crystal, space group, method, calculated band-gap energy [eV]
ordered Sr₀.₅Ca₀.₅O₂, C2/m, DD-RSH-CAM with spin-orbit coupling, 7.00